According to r2SCAN, Zr2N in P42/mnm (face: (1 0 0)) has a surface energy of the lowest termination of (100) of 2.00 J/m² and a work function of the lowest termination of (100) of 3.74 eV. At the r2SCAN level, Zr5Sn3B in P63/mcm (face: (1 0 0)) shows a surface energy of the lowest termination of (100) of 1.41 J/m² and a work function of the lowest termination of (100) of 4.33 eV. At the r2SCAN level, LaIrSi in P213 (face: (1 0 0)) shows a surface energy of the lowest termination of (100) of 1.15 J/m². According to LDA, Sc5S2 in C2/c (face: (1 0 0)) has a surface energy of the lowest termination of (100) of 1.14 J/m² and a work function of the lowest termination of (100) of 2.99 eV.